When monoclinic LiYO2 [P21/c] is calculated with r2SCAN, the bulk modulus is 112 GPa, the elastic shear modulus is 50 GPa and the modulus of elasticity in tension is 132 GPa.
When NiVO4 [C2/c] is calculated with HSE06, the bulk modulus is 92.7 GPa, the shear modulus (HSE06) is 61 GPa and the Young's modulus E from the HSE06 hybrid functional is 150 GPa.